Computed values

the reaction cyclo[C(C(C)(CH2))CHCHC(CH2)CHCH]* → cyclo[C(C(C)(CH))CHCHC(CH2)CHCH]* + H* on Ru(0001) was studied in harmonic transition-state theory on optB88-vdW//rev-vdW-DF2 (remark: the same calculation in rev-vdW-DF2 missed its lab check on barriers), where its decadic logarithm of the forward rate coefficient in s⁻¹ at 200 °C equals 5.7, its decadic logarithm of the forward rate coefficient in s⁻¹ at 300 °C equals 7.1, its decadic logarithm of the forward rate coefficient in s⁻¹ at 400 °C equals 8.0 and its common logarithm of the rate constant of the back reaction in s⁻¹ per site, at 300 °C and unit coverages equals 8.3.
splitting of COOH* into co-products CO* and OH* on the (110) face of molybdenum was studied in harmonic transition-state theory on r²SCAN+rVV10//rev-vdW-DF2 (remark: the same calculation in rev-vdW-DF2 missed its lab check on barriers), where its decadic logarithm of the forward rate coefficient in s⁻¹ at 200 °C equals 8.6, its decadic logarithm of the forward rate coefficient in s⁻¹ at 300 °C equals 9.4, its decadic logarithm of the forward rate coefficient in s⁻¹ at 400 °C equals 9.9 and its common logarithm of the rate constant of the back reaction in s⁻¹ per site, at 300 °C and unit coverages equals -2.6.
Within harmonic transition-state theory on RPBE//rev-vdW-DF2, the loss of one F atom from adsorbed CF$_3$ to the Rh(211) surface, leaving CF$_2$* and F* is found to have a decadic logarithm of the forward rate coefficient in s⁻¹ at 200 °C of 10.4, a decadic logarithm of the forward rate coefficient in s⁻¹ at 300 °C of 10.9, a decadic logarithm of the forward rate coefficient in s⁻¹ at 400 °C of 11.2 and a common logarithm of the rate constant of the back reaction in s⁻¹ per site, at 300 °C and unit coverages of 4.2.
Within harmonic transition-state theory on r²SCAN+rVV10//rev-vdW-DF2, the reaction cyclo[C(CH3)(O)CHCHCHCH]* → (MeCp)* + O* on Ir(111) (remark: the same calculation in rev-vdW-DF2 missed its lab check on barriers) is found to have a decadic logarithm of the forward rate coefficient in s⁻¹ at 200 °C of 3.5, a decadic logarithm of the forward rate coefficient in s⁻¹ at 300 °C of 5.2, a decadic logarithm of the forward rate coefficient in s⁻¹ at 400 °C of 6.4 and a common logarithm of the rate constant of the back reaction in s⁻¹ per site, at 300 °C and unit coverages of 0.7.